Calculated properties

monolayer of NbOI2-type NbOClI (Cl and I on alternate bridges, with the metals paired across Cl), in a form with the metals paired across the other halogen, from a polar start, on its own relaxed lattice by DFT-LDA (remark: not checked against measurements; it has no polar well) → total energy minus that of the polar form 114.45 meV per 8-atom cell
6-atom indium cluster on the (111) surface of rhodium, most favorable lying-down configuration by DFT (PBEsol) → minimum intra-cluster In-In bond length 3.00 Å, d_min to surface Rh 2.62 Å, Bader net charge on the supported cluster (positive = electron-deficient) 1.92 e, total Hirshfeld spin moment of the cluster 0.0 μ_B, E_adh, frozen free-cluster reference (positive = bound) 13.38 eV
NiAl (Pm-3m), V migration by the vacancy mechanism, on Al's site, paired with a vacancy of Al by r2SCAN meta-GGA → net Bader charge of the V atom in the transition state 1.13 e, magnetic moment of V at the transition state 1.47 μ_B, transition-state relaxation volume -0.8 Å3, d_min(V-Ni) at the TS 2.32 Å
gas-phase dissociative electron attachment e⁻ + PH2(hmds) → PH(hmds)⁻ + H, hmds: bis(trimethylsilyl)amido by r²SCAN-D4//ωB97X-D3(BJ) (remark: not checked against measurements) → 0 K thermochemical limit for the reaction 1.98 eV
polar o-Hf0.75Zr0.25O2 with 3.12% of the cations replaced by Ca and 1.56% of the O sites left vacant as compensation, at zero stress, single quasirandom Hf23Zr8CaO63 supercell without domain walls, tensor axes: 1 long axis, 3 along P (P = 0 in fluorite) by r²SCAN+rVV10 → clamped-ion piezoelectric coefficient e33 0.59 C/m2, internal-relaxation part of the piezoelectric stress coefficient e33 -1.95 C/m2, clamped-ion elastic constant C33 436 GPa
amorphous In-Ga-Zn-O (In:Ga:Zn = 1:1:2), Zn atom (neighbours O at 1.88, 2.06 and 2.07 Å; H at 1.61 Å; nearest metal Zn at 2.76 Å; 1.61 Å from the defect) at an O vacancy holding two H (charge 0; as two H on metals; the missing O was bonded to 1 In, 1 Ga and 2 Zn; nearest metals In at 2.1 Å, Zn at 2.1 Å, Zn at 2.1 Å, Ga at 2.5 Å and Zn at 3.4 Å) by r2SCAN meta-GGA (remark: not checked against measurements; a learned potential made the glass; with the core hole its sign may differ) → initial-state Zn 1s core-level shift (CLS) from the mean Zn binding energy in the defect-free film 0.67 eV, initial-state zinc 1s core-electron binding energy minus that of the same atom without the defect 0.48 eV
amorphous In-Ga oxide (In:Ga = 1:2), In atom (bonded to 6 O; to 5 O without the defect; 3.21 Å from the defect) at an O vacancy (charge 0; the missing O was bonded to 3 Ga; nearest metals Ga at 1.4 Å, Ga at 1.6 Å, Ga at 2.3 Å, In at 3.2 Å and In at 3.7 Å) by r2SCAN meta-GGA (remark: not checked against measurements; a learned potential made the glass; includes a lasting rearrangement of the glass; with the core hole its sign may differ) → initial-state In 1s core-level shift (CLS) from the mean In binding energy in the defect-free film -0.03 eV, initial-state indium 1s core-electron binding energy minus that of the same atom without the defect -0.28 eV
monoclinic ZrO2, N_{O}-Ta_{Zr} associate, charge -1, spin 1/2, on the O site with 4 Zr at a mean 2.21 Å, about C1 symmetry, nucleus: Zr with 7 O at 2.05 to 2.29 Å, 3.48 Å from the atom with the most spin by HSE06 hybrid DFT (remark: not checked against measurements) → ⁹¹Zr nuclear quadrupole coupling constant (NQCC) -21.1 MHz, quadrupole asymmetry parameter 0.22
amorphous indium-zinc oxide (2:1 In:Zn), In atom (bonded to 5 O; 3.99 Å from the defect) at an O vacancy (charge +2; the missing O was bonded to 3 In and 1 Zn; nearest metals In at 2.3 Å, In at 2.5 Å, In at 2.6 Å, In at 2.8 Å and Zn at 2.9 Å) by r2SCAN meta-GGA (remark: not checked against measurements; a learned potential made the glass; includes a lasting rearrangement of the glass; without the cell's charged background, about 0.2 eV higher per unit of positive charge; with the core hole its sign may differ) → initial-state In 1s core-level shift (CLS) from the mean In binding energy in the defect-free film 0.45 eV, initial-state indium 1s core-electron binding energy minus that of the same atom without the defect -0.04 eV
amorphous indium-zinc oxide (1:3 In:Zn), Zn atom (bonded to 4 O; 2.32 Å from the defect) at interstitial H (charge +1; as a hydroxyl; nearest metals Zn at 2.3 Å, Zn at 2.4 Å, In at 2.6 Å, In at 2.8 Å and In at 2.9 Å) by r2SCAN meta-GGA (remark: such values missed their lab check; a learned potential made the glass) → ⁶⁷Zn NMR quadrupolar coupling parameter C_Q 17.3 MHz, η (EFG) 0.29
diamond cubic Si (Fd-3m), Au on Si's site next to interstitial O, net spin 0 μB at charge +1 and 1 μB at charge 0 by r2SCAN meta-GGA (remark: such values missed their lab check) → Franck–Condon energy EFC in final charge state +1, from the ground-state geometry of initial charge state 0 0.06 eV, Huang–Rhys factor in charge state +1, starting from the geometry of charge state 0 3.4, effective harmonic phonon energy of the q = +1 potential energy curve in the +1/0 configuration coordinate diagram 19 meV, Franck–Condon energy EFC in final charge state 0, from the ground-state geometry of initial charge state +1 0.07 eV, Huang–Rhys factor in charge state 0, starting from the geometry of charge state +1 3.6, effective harmonic phonon energy of the q = 0 potential energy curve in the +1/0 configuration coordinate diagram 20 meV
amorphous indium-zinc oxide (1:1 In:Zn), In atom (with a share of the trapped electrons; neighbours O at 2.08, 2.11, 2.45 and 2.55 Å; nearest metal Zn at 2.55 Å; 1.84 Å from the defect) at an O vacancy (charge 0; the missing O was bonded to 1 In and 2 Zn; nearest metals Zn at 1.7 Å, In at 1.8 Å, Zn at 2.3 Å, Zn at 3.4 Å and Zn at 3.5 Å) by LAK on r²SCAN geometries (remark: such values missed their lab check, which had only other elements; a learned potential made the glass; the structure isn't a minimum in HSE06; the sign means little, as η is near 1) → ¹¹⁵In quadrupolar coupling constant C_Q -420 MHz, η (EFG) 0.87